Computed values

formula	symmetry	method	mean vibrational wavenumber of the K sublattice [cm-1]	mean vibrational wavenumber of the Cr sublattice [cm-1]	mean vibrational wavenumber of the Sn sublattice [cm-1]	mean vibrational wavenumber of the S sublattice [cm-1]
KCrSnS4	Pm	DFT (r2SCAN)	104	229	141	247